Computed values

## amorphous In-Zn mixed oxide with a molar In-to-Zn ratio of 1:5, Zn atom (bonded to 4 O; 2.51 Å from the defect) at interstitial H (charge -1; as a hydroxyl; nearest metals Zn at 2.5 Å, Zn at 2.5 Å, Zn at 2.6 Å, Zn at 2.7 Å and In at 2.9 Å)
DFT-r2SCAN results
remark: such values missed their lab check; a learned potential made the glass; it may ionize in a larger cell; metals trap two of the electrons, and in HSE06 such forms are almost never as stable as charge +1; includes a lasting rearrangement of the glass
⁶⁷Zn quadrupolar coupling constant C_Q: 20.6 MHz
η_Q: 0.86

## amorphous Ga-Zn mixed oxide with a molar Ga-to-Zn ratio of 1:5, Zn atom (bonded to 4 O; 2.57 Å from the defect) at an O vacancy (charge +2; the missing O was bonded to 4 Zn; nearest metals Zn at 2.3 Å, Zn at 2.4 Å, Zn at 2.6 Å, Zn at 3.3 Å and Zn at 3.4 Å)
HSE06 on r²SCAN geometries results
remark: such values missed their lab check; a learned potential made the glass
⁶⁷Zn quadrupolar coupling constant C_Q: 35.5 MHz

## amorphous indium gallium zinc oxide with an atomic ratio of In:Ga:Zn = 1:3:6, Zn atom (bonded to 4 O; 3.16 Å from the defect) at an O vacancy with one H 2.5 Å away (charge -1; as H on metal; the missing O was bonded to 1 Ga and 2 Zn; the metals nearest to the vacant site are Zn at 1.3 Å, Ga at 1.7 Å, Ga at 2.8 Å, Zn at 2.9 Å and Zn at 3.4 Å)
LAK on r²SCAN geometries results
remark: such values missed their lab check; a learned potential made the glass; metals trap two of the electrons, and in HSE06 such forms are almost never as stable as charge +1
⁶⁷Zn quadrupolar coupling constant C_Q: -19.7 MHz

## amorphous indium gallium zinc oxide with an atomic ratio of In:Ga:Zn = 2:1:3, Zn atom (bonded to 5 O; 3.81 Å from the defect) at an O vacancy (charge 0; the missing O was bonded to 1 In, 1 Ga and 1 Zn; nearest metals Ga at 1.7 Å, Zn at 1.7 Å, In at 2.2 Å, In at 3.0 Å and Zn at 3.3 Å)
DFT-r2SCAN results
remark: such values missed their lab check; a learned potential made the glass
⁶⁷Zn quadrupolar coupling constant C_Q: 6.9 MHz
η_Q: 0.58

## amorphous Ga-Zn mixed oxide with a molar Ga-to-Zn ratio of 1:2, Zn atom (with a share of the trapped electrons; neighbours O at 1.98, 2.10 and 2.16 Å; nearest metal Zn at 2.37 Å; 3.68 Å from the defect) at interstitial H (charge -1; as a hydroxyl; nearest metals Ga at 2.3 Å, Zn at 2.4 Å, Ga at 2.6 Å, Ga at 2.7 Å and Zn at 2.8 Å)
HSE06 on r²SCAN geometries results
remark: such values missed their lab check; a learned potential made the glass; it may ionize in a larger cell; metals trap two of the electrons, and in HSE06 such forms are almost never as stable as charge +1
⁶⁷Zn quadrupolar coupling constant C_Q: -23.1 MHz
η_Q: 0.58